Computed values

According to DFT-LDA, an isolated sheet of S3Se3Sn2Ti (R3) (1-layer) (remark: doubtful) has a conduction band minimum below the vacuum level of 6.15 eV.

According to DFT (r2SCAN), a neutral W antisite on the Ta site (next to 8 Ta) in Ta-W compound Ta2W (P4/mmm) (in the tungsten-rich limit, using a cell of 24 atoms) has an E_form of -0.20 eV.

According to PET-OMat-S+D3(BJ) (machine-learned potential), a substitutional Cl impurity at the S site in 2H-molybdenum disulfide (P63/mmc) (+3.6% biaxial strain in the (0001) plane, 1/16 doping) has a substitution energy E_sub of 0.41 eV.

According to PET-MAD-S 1.6+D3(BJ) (machine-learned potential), tungsten molybdenum sulfide (W2MoS6) (Cm) has a cell volume per atom of 17.8 A^3/atom.